Simulation summary

| compound | symmetry | system | method | remark | result |
|---|---|---|---|---|---|
| Al–F scission in adsorbed Al(N(CH$_3$)$_2$)3F yielding surface-bound Al(N(CH$_3$)$_2$)3 and F fragments on Al-terminated γ-TiAl(110) | - | - | r²SCAN+rVV10//rev-vdW-DF2 | this method puts whole depositions too far uphill; the slab's lower magnetic state isn't used | reaction energy for separately adsorbed reactants and products 0.25 eV |
| one Sb atom on free-standing graphene with a divacancy whose 4 rim atoms are replaced by N | - | where it lands, in a periodic sheet of 70 atoms | r²SCAN+rVV10 | - | work function of the atom-bearing side 3.60 eV |
| MoI$_4$ adsorbate on Mo$_5$Si$_3$(110), Si-terminated | - | - | detailed balance with unit sticking on optB88-vdW//rev-vdW-DF2 | the same calculation in rev-vdW-DF2 missed its lab check on binding energies; some starts fell apart, so it may be short-lived | log10(k$_d$/s⁻¹) for desorption at 200 °C -18.7; log10(k$_d$/s⁻¹) for desorption at 300 °C -12.3; log10(k$_d$/s⁻¹) for desorption at 400 °C -7.7 |
| Ni substituting for Al at the Σ5 (210)[001] symmetric tilt grain boundary in CsCl-type NiAl | - | 2.73 solute atoms per nm² | r²SCAN + Landauer transport | this method missed its lab check on pure metals' clean boundaries; may not be converged | change in specific resistance relative to the clean grain boundary 0.172 fΩ m²; RA product 0.989 fΩ m²; average electron reflection coefficient 50.2 %; Landauer conductance per unit cross-sectional area 0.5070 ×10¹⁵ S/m² |
| intact Hf–O bond near the amorphous HfO$_2$/amorphous In$_2$O$_3$ interface | - | 2.0 Å into the amorphous HfO2 from interface 1, total charge 0, reaction: among the atoms of Hf-O + HF, a step that breaks In-O, In-O, In-O, In-O, In-O, Hf-O, Hf-O, Hf-F, Hf-O, Hf-O and Hf-F and forms In-O, In-O, In-O, In-O, Hf-O, Hf-O, Hf-F, Hf-F, Hf-O and Hf-O | RPBE | one path at one site in one model; may include a change elsewhere in the stack; not checked against measurements | reaction energy (negative = exothermic) 0.41 eV |
| reactant complex of the gas-phase reaction HN(CH3)2 + Si(OH)(OSiH3)3 → H2O + Si(OSiH3)3(N(CH3)2) | - | singlet; second reactant: a molecular model of a lone silanol; surface modeled: silica | ωB97M-V//ωB97X-D3(BJ) | not checked against measurements | ΔH_298 with respect to the isolated reactants -29.5 kJ/mol |
| zincblende AlN with 27.1% Sc cation substitution | - | fully relaxed, single Al$_{35}$Sc$_{13}$N$_{48}$ SQS | r2SCAN | - | unit-cell dimension a 4.506 angstrom |
| gas-phase dissociative ionization e⁻ + Si(SiMe3)F3 → Si(SiMe3)F2⁺ + F + 2 e⁻ | - | - | B2GP-PLYP-D3(BJ)//ωB97X-D3(BJ) | not checked against measurements | reaction threshold energy from thermochemistry at 0 K 13.50 eV |
| Cl atom adsorbed on the surface of a freestanding 1T-HfS$_2$ monolayer | - | - | r²SCAN+rVV10 + spin-orbit coupling | such values missed their lab check | (+/-) defect level above the top of the valence band 0.52 eV; (+/-) defect level below the bottom of the conduction band 1.04 eV; position of the +1/-1 defect transition level relative to E$_{vac}$ -6.12 eV |
| sinoite (Si$_2$N$_2$O) | - | Cu$_{\mathrm{Si}}$, charge -2, spin 1/2, about C1 symmetry, nucleus: Si with 1 O at 1.57 Å and 3 N at 1.74 to 1.75 Å, 3.02 Å from the atom with the most spin | r²SCAN on HSE06 geometries | the isotropic part lacks core polarization | isotropic ²⁹Si hyperfine parameter A$_{iso}$ -9.00 MHz; anisotropic part b of the silicon-29 hyperfine interaction (where A∥ = a + 2b) -1.47 MHz |
| the aqueous cleavage of the Ge-Ge bond of GeH(GeH3)(SiH3)-GeH3 (a cluster model of SiGe) by water | - | 3 further explicit waters, in pure water, direct path with no adduct | ωB97M-V/C-PCM//B3LYP-D4 | this method missed its lab check; the change with temperature is unreliable; a lower path may exist; ωB97M-V's barriers for Ge and SiGe are far above those from measured etch rates | lg(k/s⁻¹) per bond from Eyring theory in pure H2O at 80 °C -17.1; lg(k/s⁻¹) per bond from Eyring theory in pure H2O at 160 °C -12.7 |
| carbon–tungsten neutral-atom pair in isolation | - | lowest state found, E$_{int}$/V$_{nn}$, with V$_{nn}$ the nuclear repulsion energy | scalar-relativistic r²SCAN | not checked against measurements | V(r)/[Z₁Z₂e²/(4πε₀r)] at a separation of 0.2 Å 0.221; V(r)/[Z₁Z₂e²/(4πε₀r)] at a separation of 0.25 Å 0.168; V(r)/[Z₁Z₂e²/(4πε₀r)] at a separation of 0.3 Å 0.131; V(r)/[Z₁Z₂e²/(4πε₀r)] at a separation of 0.35 Å 0.103; V(r)/[Z₁Z₂e²/(4πε₀r)] at a separation of 0.4 Å 0.0818; V(r)/[Z₁Z₂e²/(4πε₀r)] at a separation of 0.45 Å 0.0653 |
| unsupported 5-cation-layer HfO$_2$ (111) slab cleaved from the monoclinic P21/c phase | - | under -1.5% biaxial strain, clean surfaces | LDA on r²SCAN+rVV10 geometries | not checked against measurements | surface formation energy (mean of both faces, relative to the equally strained crystal) 1.59 J m⁻²; energy relative to the unstrained bulk monoclinic (P21/c) phase 471.1 meV per cation; E$_{bulk}$(parent crystal, same strain) − E$_{bulk}$(monoclinic P21/c, unstrained) 2.7 meV per cation; magnitude of the vacuum-level step across the film 0.00 eV |
| amorphous HfSiO4 | - | reaction Si-O + H2 → Si-H + H-O of one molecule with one Si-O bond, at one 1.65 Å bond picked as typical, with the attacked Si bonded to 4 O, and the leaving O to 1 Si and 2 Hf at angles of 95° and 127° to the bond, with the molecule beside it, before it reacts | r²SCAN+rVV10 | a learned potential made the glass | distance between the attacked Si and the leaving O 1.65 angstrom; d(Si–H) between the attacked atom and the attacking atom from the molecule 5.99 angstrom; internuclear distance r between the attacking and transferred H atoms of the molecule 0.75 angstrom; interatomic distance between the departing O and the migrating H 5.09 angstrom |
| short-circuited CoSi$_2$(111)/wz-GaN(0001)/CoSi$_2$(111) heterostructure with each electrode terminated by its Si plane | - | abrupt single-domain model, 8 cation planes across the film, CoSi$_2$ (Fm-3m fluorite) lattice-matched to the film by strain | r²SCAN+rVV10 | this method missed its lab check; an electrode reconstructed; a band edge is near the Fermi level in r2SCAN+rVV10, so carriers may spill into the film; includes any change in the interface's bonding | change in electron Schottky barrier height on polarization reversal (P away from minus toward the electrode) -0.92 eV; thick-film-scaled change in the interfacial barrier E$_C$ − E$_F$ on ferroelectric switching (P away from minus toward the electrode) -0.89 eV; effective screening length of the electrodes -0.029 angstrom |
| gas-phase reaction SiHCl3 → SiCl3 + H | - | - | PBE0-D3(BJ) | - | bond dissociation energy at 298 K (as an enthalpy) 363.9 kJ/mol; ΔrS(298 K, 1 bar) 120 J/(mol K) |
| a-InGaZnO$_4$ cooled at a rate of 270 × 10¹² K/s | - | Zn atom (with a share of the trapped electrons; neighbours O at 1.90, 1.97 and 2.48 Å; nearest metal Zn at 2.68 Å; 1.4 Å from the defect) at an O vacancy (charge 0; the missing O was bonded to 1 In and 2 Zn; nearest metals Zn at 1.4 Å, In at 1.7 Å, Zn at 1.8 Å, In at 3.2 Å and Zn at 3.5 Å) | LAK on r²SCAN geometries | such values missed their lab check; a learned potential made the glass; the structure isn't a minimum in HSE06 | ⁶⁷Zn quadrupolar coupling constant C_Q 42.5 MHz; η (EFG) 0.31 |
| C-type Dy$_2$O$_3$ | - | Ti$_{\mathrm{Dy}}$, Wyckoff 8a site, 6-fold coordinated by O, mean neighbour distance 2.28 Å | r2SCAN | - | QTAIM charge of the Ti atom with the defect in the +1 charge state 2.36 e; QTAIM charge of the Ti atom with the defect in the 0 charge state 2.02 e; QTAIM charge of the Ti atom with the defect in the -1 charge state 1.61 e |
| Zn(C$_2$H$_5$)(hfac) on Rh(111) | - | hfac: hexafluoroacetylacetonate | rev-vdW-DF2 | - | largest O-C bond length inside the adsorbate 1.38 angstrom; largest C-F bond length inside the adsorbate 1.36 angstrom |
| the gas-phase dissociative ionization e⁻ + Os(OH)4 → Os(OH)3 + OH⁺ + 2 e⁻ | - | - | r²SCAN-D4//ωB97X-D3(BJ) | not checked against measurements; a ground state's spin is unsure | reaction threshold energy from thermochemistry at 0 K 16.29 eV |
| HfAl$_2$O$_5$ glass | - | reaction Al-O + H2O → Al-OH + H-O of one molecule with one Al-O bond, one typical bond, r(Al–O) = 1.75 Å, CN(attacked Al) = 4 O, CN(leaving O) = 1 Al + 2 Hf, θ at O = 96°, 126° relative to the bond | transition-state theory on r²SCAN+rVV10 | not checked against measurements; a learned potential made the glass; other bonds change too; the search is unsure in glasses with a metal; the attacked bond doesn't fully break; no tunnelling or back reaction | log10 of the rate constant in s⁻¹ from the pre-reaction complex at 400 °C 7.5; log10 of the rate constant in s⁻¹ from the pre-reaction complex at 900 °C 10.0 |
| dissociation of adsorbed CO into C and O adatoms on Ru(10-15) at an initial O coverage of 14.8 nm⁻² | - | cell cross-section 1.35 nm^2 | rev-vdW-DF2 | not checked against measurements; the surface itself rearranges; the layer rearranges into a higher form than its reference, and a lower one may exist; the search may have missed a lower arrangement of the layer | reaction energy for separately adsorbed reactants and products 2.53 eV |
| amorphous 1:1:4 indium-gallium-zinc oxide | - | Zn atom (bonded to 4 O; 3.60 Å from the defect) at interstitial H (charge -1; as H on metal; nearest metals Zn at 1.7 Å, Zn at 1.8 Å, Zn at 2.4 Å, Zn at 2.6 Å and Zn at 2.6 Å) | LAK on r²SCAN geometries | such values missed their lab check; a learned potential made the glass; usually not the lowest form at this charge | ⁶⁷Zn quadrupolar coupling constant C_Q 12.1 MHz |
| N$_2$(a) → 2 N(a) on WSi$_2$(112) (tetragonal, Si termination) | - | - | rev-vdW-DF2 | the surface itself rearranges | breaking N–N bond length in the transition state 1.83 angstrom; transition-state imaginary-mode wavenumber with immobile slab atoms, sign dropped 433 1/cm; Bader charge on the adsorbate in the transition state (net) -2.71 e; ΔZPE‡ (forward) -0.02 eV |
| Zr2Si | I4/mcm | off-center N on Si's site | r2SCAN | - | point-defect relaxation volume from a 192-site supercell calculation -9.4 Å³; distance from the point-defect atom to the closest silicon atom 1.97 angstrom; N defect-atom offset from the site center, Δr 0.77 angstrom |
| wurtzite GaN | No. 186 | Ga$_{\mathrm{N}}$, total magnetization (μB): 1 for q = +3, 2 for q = +2, metastable minimum for q = +2 | DD-r²SCAN | one charge is never the lowest (negative U) | mass-weighted atomic displacement between the relaxed +3 and +2 charge states 10.02 amu^½ Å; maximum ionic displacement between the +3 and +2 charge states 1.11 angstrom |
| decomposition step of surface-bound cyclic CCCHCHCH to cyclic CCCCHCH plus adsorbed H on Al/Ir-terminated IrAl(110) | - | - | optB88-vdW//rev-vdW-DF2 | the same calculation in rev-vdW-DF2 missed its lab check | E$_a$ from the adsorbed reactant 1.82 eV |
| hydroxylated MgO(111), with 13.1 bridging OH per nm² | - | reaction O-H* + InMe3 → O-InMe2* + CH4 (first ligand exchange), slab area 0.91 nm² per cell | HSE06-D3(BJ)//r²SCAN+rVV10 | - | slab LUMO energy relative to vacuum after the reaction step (any gaseous product removed) -1.81 eV |
| gaseous Ni(CO)2(PH3)⁻ | - | doublet, anion of: dicarbonyl(phosphine)nickel | ωB97X-D3(BJ) | - | Ni partial atomic charge (Hirshfeld) -0.30 e; Hirshfeld charge per carbonyl ligand -0.32 e; net Hirshfeld charge of the phosphine fragment -0.07 e; Hirshfeld spin population on the Ni atom 0.15; Hirshfeld spin density on each carbonyl ligand 0.33; Hirshfeld spin population summed over the atoms of the phosphine ligand 0.18 |
| wurtzite AlN with Er on 8.33% of the cation sites | - | stress-free, one quasi-random Al44Er4N48 cell, uniform polarization reversal through the layered hexagonal structure | r2SCAN | the same calculation in r2SCAN+rVV10 missed its lab check; real films switch at far lower fields | homogeneous-switching coercive field from the path's steepest slope, forward 29.8 MV/cm; E$_c$,int from the path's maximum slope, backward direction 29.2 MV/cm |
| (111)-oriented germanium in which every top surface atom carries one H atom | - | etch step (*Ge)3Ge(OH) + HF(g) → (*Ge)2GeF(OH) + *GeH (HF breaking the Ge-Ge back bond), supercell cross-section 1.25 nm² | rev-vdW-DF2//r²SCAN+rVV10 | r2SCAN+rVV10 missed its lab check on barriers | activation energy E$_a$ with respect to the adsorbed reactant state 2.07 eV; reverse barrier 1.18 eV |
| clean m-WO$_3$(001) | - | ligand transfer O* + SF4 → O-SF3* + F*, which hands F to a top W atom (originally bonded to 5 O), 1.08 nm^2 surface supercell | r²SCAN+rVV10 | - | fluorine-tungsten distance in the transition-state geometry, for the bond that forms 2.10 angstrom; sulfur-oxygen distance in the transition-state geometry, for the bond that forms 2.02 angstrom; r(S-F) at the TS, bond broken 2.11 angstrom; minimum possible magnitude of the TS imaginary frequency 236 1/cm |